Calculated properties

SiI4 on F-terminated monoclinic HfO2(-111), 18.3 F per nm², associative (non-dissociative) adsorption at 0.76 nm⁻² / r²SCAN+rVV10 (remark: the surface is metastable, as it has a lower form) / closest-contact distance between adsorbate I and surface Hf atoms not bonded to each other: 4.01 Å / maximum adsorption-induced I–Si bond length change: 0.025 Å